DFT results

Crystal	Symmetry	Case	Theory	Remark	Result
ferroelectric orthorhombic hafnium(IV) oxide	-	complex formed by a Sc-on-Hf substitution and a H interstitial, charge -1, spin 1/2, about C1 symmetry, nucleus: Hf with 7 O at 2.03 to 2.27 Å, 4.71 Å from the atom with the most spin	r2SCAN on HSE06 geometries	this charge is never the stable one; the electron may be partly the host's own	net spin on the atom (in its Voronoi cell) 0.007 electrons
elemental silicon (Si)	-	substitutional Bi, charge 0, spin 1/2, about Td symmetry, nucleus: Si with 4 Si at 2.36 Å, 6.8 Å from the atom with the most spin, mean of 4 alike	HSE	the cell is far too small for this state	net spin on the atom (in its Voronoi cell) 0.001 electrons; net s spin on the atom (in its PAW sphere) 0.001 electrons
hafnium zirconate (HfZrO₄)	Pc	Rh-on-Hf substitution, polar orthorhombic phase, Hf and Zr in alternate (001) planes, charge -2, spin 1/2, about C1 symmetry, nucleus: Rh with 5 O at 2.08 to 2.26 Å, part of the defect and with the most spin	r2SCAN on HSE06 geometries	-	net spin on the atom (in its Voronoi cell) 0.825 electrons
4H-carborundum	-	complex formed by a F-on-C substitution and a Ge-on-Si substitution, 4H polytype, charge 0, spin 1/2, on the hexagonal site of Si and the quasi-cubic site of C, about C1 symmetry, nucleus: Si with 4 C at 1.86 to 1.89 Å, 3.33 Å from the atom with the most spin	r2SCAN on HSE06 geometries	-	net spin on the atom (in its Voronoi cell) 0.020 electrons
α-aluminum(III) oxide	-	complex formed by a C-on-Al substitution and a Cl-on-O substitution, charge +1, spin 1/2, about C1 symmetry, nucleus: Cl with 3 Al at 2.13 to 2.27 Å and 1 C at 2.39 Å, part of the defect, 2.39 Å from the atom with the most spin	PBEsol on HSE06 geometries	-	net spin on the atom (in its Voronoi cell) 0.059 electrons
rutile tin(IV) oxide	P4₂/mnm	Ca-on-Sn substitution, charge 0, spin 1, about C2v symmetry, nucleus: Sn with 6 O at 1.99 to 2.08 Å, 4.78 Å from the atom with the most spin, mean of 2 alike	r2SCAN on HSE06 geometries	-	net spin on the atom (in its Voronoi cell) -0.001 electrons
gallium monoarsenide (GaAs)	-	Au-on-Ga substitution, charge 0, spin 1, about C3v symmetry, nucleus: Au with 4 As at 2.47 to 2.53 Å, part of the defect and with the most spin	PBEsol on HSE06 geometries	the ground state is unsure; sensitive to the k-mesh	net spin on the atom (in its Voronoi cell) 0.266 electrons